Ba2 O6 Ti1 Zr1 [P4/mmm], initialized in orthorhombic Pmm2 by GGA-PBEsol → total energy with respect to the P4/mmm structure 0.00 meV per atom